{"compound": "hexagonal Nb₉Li₇O₁₈", "space_group": "P6₃/mmc, #194", "method": "DFT (r2SCAN)", "mass density [g cm⁻³]": 5.61, "E_hull (compound itself excluded from the hull) [meV/atom]": 29, "E_coh per atom [eV per atom]": 6.14, "N(EF) [per eV per atom]": 0.12}
{"compound": "LiMg3Ti7SiO16", "space_group": "P1", "method": "r²SCAN+U", "mass density [g cm⁻³]": 3.82, "E_hull (compound itself excluded from the hull) [meV/atom]": 33}
{"compound": "trigonal Sn₂V₂Ti₇C₈", "space_group": "P3m1, #156", "method": "DFT (r2SCAN)", "mass density [g cm⁻³]": 5.80, "E_hull (compound itself excluded from the hull) [meV/atom]": 51, "E_coh per atom [eV per atom]": 6.55, "N(EF) [per eV per atom]": 0.30}
{"compound": "Li2SbAsO6", "space_group": "R3", "method": "r²SCAN+rVV10", "mass density [g cm⁻³]": 4.98, "E_hull (compound itself excluded from the hull) [meV/atom]": 31, "E_coh per atom [eV per atom]": 4.43}